DFT results

## Al6Cu2Pt3Ru in I4mm, no. 107
TM results
remark: doubtful: the cell and its end members may not have kept one structure
mixing energy relative to Ru2CuAl3 and Pt2CuAl3 in the P4/mmm structure: -15.38 meV atom⁻¹